Calculated properties

1. Sr adatom on free-standing 1L 1H-MoSe2 with a MoSe6 nanopore (one Mo and all six Se bonded to it absent): RPBE on r²SCAN+rVV10 geometries (remark: not checked against measurements; the empty opening is metastable; leaving the opening costs more) through-plane migration barrier across the sheet from the landing site 0.51 eV
2. In adatom on free-standing single-layer 1H-MoS2 under 2% biaxial tensile strain, with one S vacancy in the top face and one in the bottom face as close as possible: r²SCAN+rVV10 (remark: not checked against measurements) through-plane migration barrier across the sheet from the landing site 2.82 eV
3. Nb single atom on defective free-standing 1H-MoTe2 monolayer with one missing Mo atom: rev-vdW-DF2 on r²SCAN+rVV10 geometries (remark: not checked against measurements; a trap on the path costs more to leave; leaving the opening costs more) through-plane migration barrier across the sheet from the landing site 0.35 eV
4. one Cs atom on suspended single-layer 1H-WS2 with one O substituting for S on the upper side: RPBE on r²SCAN+rVV10 geometries (remark: not checked against measurements) ΔE‡ for downward passage through the sheet, relative to the landing site on the upper face 14.87 eV, activation energy for passing through the sheet from below, starting from the landing site 14.52 eV